ωB97M-V/SMD//B3LYP-D4 with 12 explicit outer waters gives [Cr(HO$_2$)$_3$(H$_2$O)$_3$]⁰(aq) (octahedral, quartet, ligand bound by 3 O, protonated at O ×3; ligand, in any protonation state: peroxide) a total IAO charge of the explicit outer hydration shell of 0.16 e.